First-principles data

- Sr4Ir4Ga2PbGe (I4mm, tetragonal): PBEsol E_f -0.44 eV per atom
- Co2NiGa (P4/mmm): HSEsol (remark: without LO-TO splitting) ω_max(Γ) 283 1/cm